First-principles data

amorphous SiO2 on amorphous InGaZnO4 (model 2), O atom (bonded to 2 Si at 1.67 to 1.71 Å and 1 Zn at 2.21 Å; 0.5 Å into the amorphous SiO2 from the interface) in a stack by PBEsol ΔSCF on HSE06 geometries (remark: atoms' shifts narrowly missed their lab check; one small model of the interface; includes this model's interface dipole) => O 1s BE shift (reference: mean peak position inside the amorphous InGaZnO<sub>4</sub> film) 2.08 eV, initial-state (IS) term of the O 1s core-level shift (CLS) with the mean line inside the amorphous InGaZnO<sub>4</sub> taken as zero 0.99 eV, final-state screening component of the O 1s XPS shift from the mean line in the bulk-like region of the amorphous InGaZnO<sub>4</sub> 1.09 eV
InGaZnO<sub>4</sub> in a low-density amorphous state at 4.75 g/cm³, O atom (bonded to 2 In, 1 Ga and 1 Zn at 1.90 to 2.32 Å), defect-free, quenched sample 7 by DFT (r2SCAN) (remark: such values missed their lab check; a learned potential made the glass) => ¹⁷O quadrupolar coupling constant C_Q -2.34 MHz, EFG asymmetry parameter η 0.47